orthorhombic W2Nb4Si3Ge (space group Amm2, orthorhombic) was studied in HSE06, where its volume equals 15.3 Å³/atom.
Within PBEsol, cubic PtSbTe (space group P2_13, cubic) is found to have a volume of 23.4 Å³/atom.